compound	symmetry	method	result
tetragonal lanthanum nickel oxide (La2NiO4)	P4_2/ncm	r2SCAN+U	mean on site force constant (La) 180 N/m; mean on site force constant (Ni) 260 N/m; mean on site force constant (O) 138 N/m
hexagonal gadolinium manganese aluminum sulfide (Gd3MnAlS7)	P6_3	r2SCAN	mean on site force constant (Gd) 114 N/m; mean on site force constant (Mn) 82 N/m; mean on site force constant (Al) 216 N/m; mean on site force constant (S) 120 N/m
AlSiP	R3m	r2SCAN	mean on site force constant (Al) 177 N/m; mean on site force constant (Si) 213 N/m; mean on site force constant (P) 203 N/m
monoclinic LaScGe2O7	C2	r2SCAN	mean on site force constant (La) 211 N/m; mean on site force constant (Sc) 243 N/m; mean on site force constant (Ge) 572 N/m; mean on site force constant (O) 244 N/m